Compound; Space group; System; Functional; Interstitial hydrogen binding energy [eV]; Volume change on inserting one H atom [Å^3]; Change in total magnetization of the cell upon insertion of one H atom [Bohr magnetons]
Hf2CoGa8; P4/mmm; H interstitial (H_i); r2SCAN; -0.89; 2.7; 0.00